compound  system  theory  remark  result
gas-phase ligand exchange Ru(C2H5)Cp(CO)2 + SiH2Cl2 → RuCpCl(CO)2 + SiH2ClCH2CH3  -  PBE0-D3(BJ)//ωB97X-D3(BJ)  not checked against measurements; part of the path wasn't followed, so the barrier may be higher  activation enthalpy at 298 K relative to the separated reactants on the singlet surface 126.4 kJ/mol
gas-phase reaction Al(CH3CH(CH3)O)(CH3)2 + Si(CH3)(OSiH3)3 → Al(CH3)3 + Si(OSiH3)3(OCH(CH3)2)  second reactant: a molecular model of a methyl; surface modeled: a low-k organosilicate  PBE0-D3(BJ)//ωB97X-D3(BJ)  not checked against measurements; another of the model's groups binds in the highest saddle, which may lie too low  activation enthalpy at 298 K relative to the separated reactants on the singlet surface 43.5 kJ/mol
gas-phase reaction Pt(MeCp)(CH3)3 → Pt(MeCp)(CH3) + C2H6  -  optB88-vdW//PBE0-D3(BJ)  the same calculation in ωB97M-V missed its lab check on main-group barriers  activation enthalpy at 298 K (one step) 184.3 kJ/mol
gas-phase silylation reaction GeCl4 + SiHCl3 → GeCl3SiCl3 + HCl  -  CCSD(T)//ωB97X-D3(BJ)  not checked against measurements; its basis overbinds saddles with such heavy atoms, so the barrier is probably too low  activation enthalpy at 298 K relative to the separated reactants on the singlet surface 275.8 kJ/mol
gas-phase reaction S(OtBu)2 → S(OH)(OtBu) + Me2C=CH2  -  ωB97M(2)//PBE0-D3(BJ)  not checked against measurements  enthalpy of activation at 298 K (one step) 221.0 kJ/mol
gas-phase reaction BMe2(StBu) → BMe2(SH) + Me2C=CH2  -  ωB97M-V//PBE0-D3(BJ)  not checked against measurements  enthalpy of activation at 298 K (one step) 248.4 kJ/mol; Δ‡G (one step, 298 K, 1 bar) 240 kJ/mol; Δ‡G (one step, 500 K, 1 bar) 237 kJ/mol; Δ‡G (one step, 700 K, 1 bar) 234 kJ/mol
the gas-phase reaction TaCl5 + H2O → TaCl4(OH) + HCl  -  PBE0-D3(BJ)  not checked against measurements; the barrier from the reactants' complex may be much higher  one-step activation enthalpy at 298 K relative to the separated reactants 5.3 kJ/mol; activation entropy at 298 K and 1 bar for a single step, relative to separated reactants -140 J/(mol K)
the gas-phase reaction AlH3(NEtMe2) + H2O → AlH2(OH)(NEtMe2) + H2  -  PBE0-D3(BJ)  not checked against measurements; the barrier from the reactants' complex may be much higher  one-step activation enthalpy at 298 K relative to the separated reactants 24.1 kJ/mol; activation entropy at 298 K and 1 bar for a single step, relative to separated reactants -156 J/(mol K)